| crystal | space group | case | theory | remark | result | lab value |
|---|---|---|---|---|---|---|
| TiIrCoSi | F-43m | (110) surface, 8.3 Å film | HSE06 hybrid DFT | not the ground state | calculated bandgap 0.00 eV | - |
| Al7As4Sb3 | Imm2 | neutral Al vacancy defect (site 1 of 4), 28-atom cell, from the pure elements | LAK | doubtful: it includes the strain energy of another functional's geometry | defect formation energy 3.71 eV | - |
| MgAgBi | P4/nmm | S at the Bi position, 1 in 8 | MS0 | doubtful: it includes the strain energy of another functional's geometry | ΔE_sub -0.62 eV | - |
| MgScNi | P31m | Cu at the Ni position (9-fold site), 1 in 9 | r2SCAN+rVV10 | - | average DOS within approximately ±0.4 eV of the Fermi level 0.793 states/eV per atom | - |
| cuprite (Cu2O) | - | Ga at the Cu position, 1 in 16 | M05 | - | calculated largest energy gap near the Fermi level 2.241 eV; calculated gap between the highest occupied and lowest unoccupied levels 2.241 eV | undoped Cu2O (Pn-3m): band gap = 2.2 eV (0 K) |
| CsGdTe4 | P4/nbm | (100) surface, 10.2 Å film | HSE06 hybrid DFT | - | maximum site-projected spin moment 7.108 Bohr magnetons | - |
| CeRu4Sn6 | I-42m | - | DFT (PBEsol) | - | formation energy from the elements -0.36 eV per atom | - |
| HfNiSi2 | P4/nmm | Au at the Ni position, 1 in 8 | MS-B86bl | - | average DOS within approximately ±0.4 eV of the Fermi level 0.587 states/eV per atom | - |